First-principles data

AgHg2InSe3S (Cm) / mBEEF / mixing energy relative to AgHg2InS4 and AgHg2InSe4 in the I-42m structure: 2.393 meV atom⁻¹